Calculated properties

- trigonal Ba3AlSn2O9 (No. 164), neutral v(Ba) center (site 1 of 2), 30-atom cell: r2SCAN mean outward displacement of first-shell atoms from the defect site 0.030 Å, maximum host-atom displacement 0.089 Å
- Ru5Co2 (R-3m), (11-20) surface, 6.6 Å film: r2SCAN calculated band gap 0.00 eV
- cubic Mg4As3 (No. 220), neutral v(Mg) center, 56-atom cell, Mg-rich: MS0 (remark: doubtful: it includes the strain energy of another functional's geometry) formation energy E_f 2.11 eV
- tetragonal ordered Mg0.5Zn0.5O (No. 113), neutral Mg(Zn) center (site 1 of 2), 32-atom cell, from the pure elements: r2SCAN formation energy E_f -2.38 eV
- Sr2PdZn (R3m), neutral Zn-on-Pd antisite, 28-atom cell, from the pure elements: LDA (remark: doubtful: it includes the strain energy of another functional's geometry) formation energy E_f 1.18 eV
- stannite Cu2HgSnTe4, Tl(Hg) center, 1 in 5: r2SCAN a-axis lattice constant 6.280 Å, lattice constant c 12.40 Å, lattice volume change on a per-atom basis 0.815 %
- trigonal Ga3PSb2 (11-20) surface (No. 156), 4.2 Å film: PBEsol mean NN distance 2.452 Å, height difference between the highest and lowest nuclei in the film 2.931 Å, shortest interatomic distance 2.295 Å
- AgInSn2 (P4/mmm), (110) surface, 4.7 Å film: HSE06 electronic DOS in a window of about ±0.2 eV centered on the Fermi energy 0.527 states/eV per atom
- monoclinic ZnAl3 (010) surface (No. 12), 5.6 Å film: r2SCAN electronic DOS in a window of about ±0.2 eV centered on the Fermi energy 0.431 states/eV per atom
- monoclinic SrCa5S6 (010) surface (No. 12), 18.1 Å film: vdW-DF3-opt1 ionization potential 4.67 eV
- Nb3Au (P4/mmm), (110) surface, 7.1 Å film: optB88-vdW electronic DOS in a window of about ±0.2 eV centered on the Fermi energy 0.960 states/eV per atom
- cubic Ba2YSnO6 (No. 225): HSE06 ΔHf -2.48 eV per atom